Within rev-vdW-DF2, the band of the antisymmetric W-F stretch of F bonded to Ru and W (the lower in wavenumber of 2 such; one mode per cell) at the reacting site before the step WF5* → WF4* + F* (earlier: WF6 dissociates at its bond to F) on bare Ru(0001) (1.0 nm² cell) (remark: such values missed their lab check in r2SCAN+rVV10) is found to have a harmonic wavenumber of 392 cm-1. Within r²SCAN+rVV10, monoclinic (P21/c) HfO2 with Nd on 6.25% of the cation sites and compensating vacancies on 1.56% of the O sites (clamped to the polar phase's (001) plane at 0% biaxial strain, in its own lowest orientation, one quasi-random Hf30Nd2O63 cell) (remark: not checked against measurements) is found to have an energy relative to the polar Pca21 film of -16.2 meV per formula unit. Co(iPr-dad)2 adsorbed on Si-terminated CoSi2(111) precovered with 16.1 Si per nm² (1.49 nm² cell, iPr-dad: 1,4-diisopropyl-1,4-diazabutadiene) was studied in rev-vdW-DF2, where its shortest bond from adsorbate C to surface Si equals 2.05 Å, its longest C-C bond length within the adsorbate equals 1.53 Å, its longest Co-N bond length within the adsorbate equals 1.93 Å and its longest C-N bond length within the adsorbate equals 1.48 Å. Within PBEsol on HSE06 geometries, the complex formed by an O-on-N antisite defect and an Al atom occupying a Si lattice site (O_N–Al_Si) in sinoite (Si2N2O) (charge -1, spin 1/2, about C1 symmetry, nucleus: O with 2 Si at 1.62 to 1.63 Å, 1.62 Å from the atom with the most spin) (remark: this charge is never the stable one) is found to have an isotropic ¹⁷O hyperfine coupling a of -36.6 MHz, an axial ¹⁷O hyperfine coupling b (A∥ = a + 2b) of -13.9 MHz, a quadrupole coupling eQVzz/h of ¹⁷O of -4.27 MHz and a net spin on the atom (in its Voronoi cell) of 0.090 electrons. Within r²SCAN ΔSCF on r²SCAN+rVV10 geometries, a C atom (bonded to H, C and S; one of 2 alike) of intact adsorbed thiophene on bare TiO2 anatase (101) surface (coverage = 0.86/nm2) (remark: its lab check passed, but had no case like this) is found to have a core-level C 1s binding energy (from the vacuum level of the adsorbate-free surface, calibrated to one measured line) of 290.23 eV. Within transition-state theory on r²SCAN+rVV10, the reaction Si-N + HCl → Si-Cl + H-N of one molecule with one Si-N bond in Si-rich a-SiN:H with 13 at.% H (Si52N56H16 model) (at one 1.78 Å bond selected for its low-energy transition state, attacked Si coordinated to 3 N and 1 Si, leaving N to 3 Si at 103° and 113° to that bond) (remark: not checked against measurements; the glass is a bond-switching model; may be several orders of magnitude too high; the attacked bond doesn't fully break; no tunnelling or back reaction) is found to have a log10 of the rate constant in s⁻¹ (once the molecule is beside the bond, 25 °C) of 11.0 and a log10 of the rate per bond in s⁻¹ (in equilibrium with the gas at 1 bar, 25 °C) of 10.5. An O atom (bonded to 1 In and 2 Ga at 1.80 to 2.18 Å) (the 3rd highest in coupling of 3 such) in amorphous In-Ga oxide (In:Ga = 1:5) (defect-free, quenched sample 4) was studied in HSE06 on r²SCAN geometries (remark: such values missed their lab check; a learned potential made the glass), where its quadrupole coupling C_Q of ¹⁷O equals 5.06 MHz. the elementary reaction AlH2(Cp)* → AlH2* + (Cp)* at the Al/Ru-terminated (110) face of RuAl was studied in r²SCAN+rVV10//rev-vdW-DF2 (remark: the same calculation in rev-vdW-DF2 missed its lab check; only an estimate, as no saddle converged; the slab's lower magnetic state isn't used; further bonds break past the saddle), where its energy of the transition state relative to the gas-phase reactant equals -3.96 eV. an O vacancy with extra H near the In-terminated InAs(001)/Al2O3 interface (0.4 Å into the amorphous Al2O3 from interface 1, the upper cation-terminated (001) face of InAs against Al2O3) was studied in r²SCAN (remark: one site in one model; includes a wider rearrangement of the stack; a lower structure may be missing; not checked against measurements), where its binding energy (positive if bound) relative to interstitial H 4.5 Å into the amorphous Al2O3 (Fermi level at the VBM of InAs) equals -0.77 eV, its binding energy (positive if bound) relative to interstitial H 4.5 Å into the amorphous Al2O3 (Fermi level at mid-gap of InAs) equals -0.77 eV and its binding energy (positive if bound) relative to interstitial H 4.5 Å into the amorphous Al2O3 (Fermi level at the CBM of InAs) equals -0.77 eV. Within ωB97M-V/SMD//B3LYP-D4, TS1 for Al–N cleavage by HCl in the AlN cluster model Al(OH)2(H2O)-NH2 in aqueous solution (3 further explicit waters, etchant at 1 mol/L, its parts already together, a path on which the metal first binds the new group; at this point: Al-Cl forms and H transfer) is found to have a Al-N Wiberg bond order (bond to the leaving group) of 0.42, an intrinsic atomic orbital charge on the central Al of 1.52 e, an intrinsic atomic orbital charge on the leaving N of -0.83 e and a Al-Cl Wiberg bond order (forming bond) of 0.18. An In atom (bonded to 5 O; 3.64 Å from the defect) at an O vacancy (charge +2; the missing O was bonded to 1 In and 2 Ga; nearest metals Ga at 1.9 Å, Ga at 2.1 Å, In at 2.4 Å, In at 3.4 Å and In at 3.6 Å) in amorphous InGaO_x (In/Ga = 1/1) was studied in LAK on r²SCAN geometries (remark: such values missed their lab check, which had only other elements; a learned potential made the glass), where its quadrupole coupling C_Q of ¹¹⁵In equals 147 MHz. An O atom (bonded to C, and to Hf of the surface; accepting an H bond from N) of intact adsorbed CO2 on aminated monoclinic HfO2(001) (bridging NH2: 3.8 nm⁻², bridging OH: 3.8 nm⁻²) (coverage = 0.95/nm2) was studied in r²SCAN on r²SCAN+rVV10 geometries (remark: the surface is metastable, as it has a lower form; at best metastable, as a reacted form is lower), where its Bader charge of O (ground state) equals -1.24 e, its Bader charge of O (with the core hole, counting its charge) equals -0.71 e and its adsorbate's gain of Bader electrons with the core hole (which overstates the charge transfer) equals 0.33. Within HSE06-D3(BJ)//r²SCAN+rVV10, the reaction Mg* + 2 F* + CH3SH(g) → Mg vacancy + MgF(SCH3)(g) + HF(g) at a top Mg atom (originally bonded to 5 F) on MgF2(110) (1.58 nm² surface cell) (remark: r2SCAN+rVV10 missed its lab check on which materials etch) is found to have an overall reaction energy per atom removed of 6.54 eV. Within transition-state theory on rev-vdW-DF2//r²SCAN+rVV10, the reaction O-SnI3* + H2O → O-SnI2(OH)* + HI (co-reactant's ligand exchange; following O-H* + SnI4 → O-SnI3* + HI; the grafted Sn is bonded to two O of the surface; one surface proton has also moved) on hydroxylated wurtzite ZnO(0001) surface with a bridging OH density of 5.6 nm⁻² (1.08 nm² surface cell) (remark: r2SCAN+rVV10 missed its lab check on barriers; other bonds change too; the barrier may be largely the molecule's release from another site; the polar slab has an unscreened field; the saddle may be that of another motion) is found to have a log10 of the rate of crossing the barrier in s⁻¹ (from the gas at 1 Torr, per free site, 300 °C) of -10.3, a log10 of the rate of crossing the barrier in s⁻¹ (from the gas at 1 Torr, per free site, 400 °C) of -8.4, a log10 of the rate constant of crossing the barrier in s⁻¹ (from the adsorbed state, 100 °C) of -21.2, a log10 of the rate constant of crossing the barrier in s⁻¹ (from the adsorbed state, 200 °C) of -13.9, a log10 of the rate constant of crossing the barrier in s⁻¹ (from the adsorbed state, 300 °C) of -9.1 and a log10 of the rate constant of crossing the barrier in s⁻¹ (from the adsorbed state, 400 °C) of -5.7. the reaction Rh(CH2CHCHCH2)(Cp)* → Rh(cyclo[CCHCHCHCH])(CH2CHCHCH2)* + H* on Rh(100) was studied in rev-vdW-DF2 (remark: this method missed its lab check; it probably has a faster way to split), where its energy of the transition state relative to the gas-phase reactant equals -3.51 eV. An erbium-for-indium substitution in cubic In<sub>2</sub>O<sub>3</sub> (In(C2) site, q = +2) was studied in r²SCAN, where its distance from Er to O (the 2 nearest O) equals 2.18 Å, its stretching force constant between Er and O (the 2 nearest O) equals 7.3 eV/Å², its distance from Er to O (the 3rd to 4th nearest O) equals 2.19 Å, its stretching force constant between Er and O (the 3rd to 4th nearest O) equals 5.8 eV/Å², its distance from Er to O (the 5th to 6th nearest O) equals 2.20 Å and its stretching force constant between Er and O (the 5th to 6th nearest O) equals 7.3 eV/Å². the reaction of ScH2Br with H2 to form ScH3 and HBr in the gas phase was studied in collision-limit rate theory on ωB97M-V//ωB97X-D3(BJ) (remark: this method missed its lab check on rates; no saddle was found, and the real rate may be far lower), where its log10 of an upper bound on the reaction probability per collision (100 °C, high-pressure limit) equals -30.2, its log10 of an upper bound on the reaction probability per collision (200 °C, high-pressure limit) equals -23.9, its log10 of an upper bound on the reaction probability per collision (300 °C, high-pressure limit) equals -19.8 and its log10 of an upper bound on the reaction probability per collision (400 °C, high-pressure limit) equals -16.9. Sn at the coincidence-lattice interface of Ru(0001) on Ti(0001) (Ru-site substitution (most open site), one solute atom every 1.01 nm², 16:13 lattice match of surface cells, rotated 13.9°, Ti under 2.2% and 2.2% strain) was studied in r²SCAN (remark: not checked against measurements; an idealized interface, with no sites tried inside the Ti), where its segregation energy from a substitutional site in bulk Ru (negative if bound) equals -0.39 eV. A Be atom occupying a Ga lattice site (Be_Ga) in GaAs (charge -1, atom: Ga with 4 As at 2.45 to 2.47 Å, 3.9 Å from the defect) was studied in r²SCAN ΔSCF (remark: such values missed their lab check, which had only other elements; one k-point can split like atoms by about 0.3 eV), where its core-level Ga 2p binding-energy shift (relative to the perfect crystal) equals -0.27 eV, its initial-state part of the Ga 2p shift (relative to the perfect crystal) equals -0.27 eV and its final-state (screening) part of the Ga 2p shift (relative to the perfect crystal) equals 0.00 eV. Within HSE06 on r²SCAN geometries, the F-43m phase of AlP with Be-for-Al substitution at 6.25% of the Al positions (doping level 1.5×10²¹ cm⁻³) (without spin-orbit coupling, periodic arrangement of neutral dopant atoms, undoped bulk r2SCAN cell dimensions) (remark: this method missed its lab check) is found to have a theoretical change in the band gap (undoped host with as many holes in jellium) of 0.023 eV, an optical effective mass (undoped host with as many holes in jellium) of 0.637 m_e and a unscreened plasma energy (undoped host with as many holes in jellium) of 1.81 eV. Within HSE, B on N's site next to O on N's site in h-BN in P63/mmc (at the measured lattice, charge 0, spin 1/2, about C1 symmetry, nucleus: B with 2 N at 1.44 to 1.46 Å and 1 B at 1.57 Å, 1.57 Å from the atom with the most spin) (remark: in a test radical the isotropic part was over 25% off the all-electron value) is found to have a principal ¹¹B hyperfine value (smallest in size) of -5.93 MHz, a principal ¹¹B hyperfine value (middle in size) of -18.2 MHz, a principal ¹¹B hyperfine value (largest in size) of -20.4 MHz and a core-polarization part of the isotropic ¹¹B hyperfine coupling of -4.56 MHz. Within PBEsol on r²SCAN geometries, dissolved Mn in W in Pm-3n (remark: the same calculation in r2SCAN missed its lab check) is found to have an equilibrium activation energy of diffusion as an interstitial, from its most stable site of 5.42 eV. Within HISS, H interstitial near the o-HfO2(100)/a-SiO2 interface (amorphous SiO2 layer, 0.9 Å away from interface 1, bonded to 1 oxygen when the charge is +1 and to 1 silicon when it is -1) (remark: one site in one model; a metastable level in HSE06; the H stays a proton, with its electrons on the stack's own atoms; the same calculation in HSE06 missed its lab check) is found to have a transition level above valence band of orthorhombic HfO2 (+1/0) of 6.54 eV and a transition level above valence band of orthorhombic HfO2 (0/-1) of 2.87 eV. Within r²SCAN+rVV10, the reaction Hf* + NH3(g) → Hf(NH3)* at a top Hf atom (originally bonded to 6 F) on amorphous-state HfOF2 (1.39 nm² surface cell) (remark: not checked against measurements; a state may be metastable; one site of one small amorphous model) is found to have a reaction energy of the ligand's uptake of -1.43 eV. Within r²SCAN, the complex formed by interstitial F and interstitial F (F_i–F_i) in GaN (charge -2, Cs symmetry, further mode above the host's phonon bands: the 2nd highest of 4, largest on an N with 4 Ga as neighbours) is found to have a harmonic wavenumber of 790 cm-1. Bi-doped Si3Ge (P-4m2, 3.12% of Ge sites substituted, 3.8×10²⁰ cm⁻³) (ordered alloy supercell, periodic charge-neutral doping, pristine r2SCAN lattice constants, SOC not included) was studied in r²SCAN (remark: not checked against measurements), where its shift on doping of the lowest level into which the conduction band edge splits equals -0.127 eV, its spectral weight of the lowest level into which the conduction band edge splits equals 89 %, its shift on doping of the second-lowest level into which the conduction band edge splits equals 0.253 eV and its spectral weight of the second-lowest level into which the conduction band edge splits equals 7 %. Hf on Al's site next to interstitial H in θ-Al2O3 in C2/m (in its lowest form at each charge) was studied in HSE (remark: the supercell may bias an open shell's anisotropy; not checked against measurements), where its transition level above the valence band top at a hydrostatic volume change of -1.5% (0/-1) equals 6.189 eV, its transition level above the valence band top at a hydrostatic volume change of +1.5% (0/-1) equals 6.130 eV, its transition level above the valence band top at -2% biaxial strain in the (001) plane (0/-1) equals 6.057 eV, its transition level above the valence band top at +2% biaxial strain in the (001) plane (0/-1) equals 6.268 eV, its transition level above the valence band top at -1% strain under uniaxial stress along [100] (0/-1) equals 6.114 eV and its transition level above the valence band top at +1% strain under uniaxial stress along [100] (0/-1) equals 6.205 eV. A Zn atom (bonded to 4 O; 3.43 Å from the defect) at an O vacancy holding two H (charge +2; as one H on metal and a hydroxyl; the missing O was bonded to 4 Zn; nearest metals Zn at 1.7 Å, Zn at 2.0 Å, Zn at 2.2 Å, Zn at 2.6 Å and In at 3.1 Å) in amorphous InZnO_x (In/Zn = 1/5) was studied in LAK on r²SCAN geometries (remark: such values missed their lab check; a learned potential made the glass; includes a lasting rearrangement of the glass), where its quadrupole coupling C_Q of ⁶⁷Zn equals 19.0 MHz. Within rev-vdW-DF2, Ir(CH3C(O)CHC(CH2)O)/Ir(100) (remark: this method missed its lab check) is found to have a formation energy (against Ir(s), CH4(g), H2O(g) and H2(g)) of 4.48 eV. Within r²SCAN, an O atom (bonded to 1 Ga and 3 Zn at 1.91 to 2.02 Å) in amorphous GaZnO_x (Ga/Zn = 1/1) (no defects, quench #8) (remark: such values missed their lab check; a learned potential made the glass) is found to have a quadrupole coupling C_Q of ¹⁷O of -2.50 MHz and a field-gradient asymmetry η of 0.72. One impact of a neutral 25 eV Ar atom on single-layer WSe2 (normal incidence, impact line 0.51 Å from a top Se atom and 1.48 Å from a W atom 1.7 Å below the top, slab at 0 K) was studied in r²SCAN molecular dynamics (remark: not checked against measurements; one trajectory, not a mean), where its number of the slab's bonds left broken equals 0.00. The (111) surface of InAs in F-43m (21.2 Å slab, with a stepped cut in a cell of 8.64 × 8.64 Å at 60°, on one of the slab's two faces, for the In atom 1.81 Å below the outermost atom) was studied in r²SCAN (remark: may depend on the slab's thickness), where its Bader charge equals 0.85 e and its shortest In-As distance equals 2.682 Å.